Calculated properties

crystal; measured; theory; TO phonon at Γ [cm⁻¹]
cubic ITl; zone-centre TO phonon = 52 cm⁻¹ (CsCl type); vdW-DF3-opt2; 35.3